{"compound": "Sr2TeI2", "space_group": "P-3m1", "method": "vdW-DF2", "energy of formation [eV/atom]": -2.00}
{"compound": "L12 Cu3Fe", "method": "DFT (r2SCAN)", "remark": "not the ground state", "energy of formation [eV/atom]": 0.22}
{"compound": "LiLu2RuO6", "space_group": "P21/c", "method": "BLYP", "remark": "doubtful: it includes the strain energy of another functional's geometry", "energy of formation [eV/atom]": -2.54}
{"compound": "Ga3HfCo4", "space_group": "Im-3m", "method": "DFT-PBEsol", "energy of formation [eV/atom]": -0.36}
{"compound": "AuPSeS", "space_group": "P1", "method": "HSE06+D3(BJ)", "remark": "doubtful: it includes the strain energy of another functional's geometry", "energy of formation [eV/atom]": -0.07}
{"compound": "ZnMg3STe3", "space_group": "R3m", "method": "DFT (r2SCAN)", "energy of formation [eV/atom]": -1.03}
{"compound": "TiMo5Ir2", "space_group": "P-4m2", "method": "DFT (r2SCAN)", "energy of formation [eV/atom]": -0.25}
{"compound": "Sc2Sn", "space_group": "I4/mmm", "method": "DFT (LDA)", "energy of formation [eV/atom]": -0.47}
{"compound": "Ge2SSe", "space_group": "R-3m", "method": "PET-OMAD-S (machine-learned potential)", "energy of formation [eV/atom]": -0.26}
{"compound": "Pb8S3SeTe4", "space_group": "R-3m", "method": "DFT (r2SCAN)", "energy of formation [eV/atom]": -0.58}
{"compound": "CdGa2Se4 (cadmium gallium selenide)", "space_group": "P-42m", "method": "PET-OMat-S (machine-learned potential)", "energy of formation [eV/atom]": -0.60}
{"compound": "PtPdSb2", "space_group": "P-3m1", "method": "hybrid DFT (HSE06)", "energy of formation [eV/atom]": -0.57}
{"compound": "In2ZnCu2Se3S2", "space_group": "Cm", "method": "r2SCAN+rVV10", "remark": "doubtful: it includes the strain energy of another functional's geometry", "energy of formation [eV/atom]": -0.64}
{"compound": "Pd2NbTi3", "space_group": "P4/mmm", "method": "DFT (LDA)", "remark": "doubtful: it includes the strain energy of another functional's geometry", "energy of formation [eV/atom]": -0.40}
{"compound": "Mg3Y3RhSi2", "space_group": "P-62m", "method": "PET-OMat-S (machine-learned potential)", "energy of formation [eV/atom]": -0.64}
{"compound": "Rh2Zr", "space_group": "P63/mmc", "method": "hybrid DFT (HSE06)", "energy of formation [eV/atom]": -0.96}
{"compound": "ZnC4H4SeS3", "space_group": "P1", "method": "DFT-PBEsol", "energy of formation [eV/atom]": -0.03}
{"compound": "SnCuMg", "space_group": "F-43m", "method": "BEEF-vdW", "remark": "doubtful: it includes the strain energy of another functional's geometry", "energy of formation [eV/atom]": -0.13}
{"compound": "TaV4", "space_group": "I4/m", "method": "PET-MAD-S 1.6 (machine-learned potential)", "energy of formation [eV/atom]": 0.01}
{"compound": "Rh3Zr2Y", "space_group": "P4/mmm", "method": "DFT (LDA)", "energy of formation [eV/atom]": -0.79}
{"compound": "AgCu5Pt2", "space_group": "I4/mmm", "method": "DFT-PBEsol", "energy of formation [eV/atom]": -0.06}
{"compound": "Mo2Ti3", "space_group": "R-3m", "method": "SevenNet-0 (machine-learned potential)", "energy of formation [eV/atom]": -0.32}
{"compound": "Sb2Al2PAs3", "space_group": "R3m", "method": "BEEF-vdW", "energy of formation [eV/atom]": -0.05}
{"compound": "Al6PdCa", "space_group": "P4/mmm", "method": "r2SCAN+rVV10+SOC", "energy of formation [eV/atom]": -0.40}